Calculated properties

HSE06 gives the (100) surface of MnAu3 [I4/mmm] (6.0 Å film) a WF of 4.67 eV.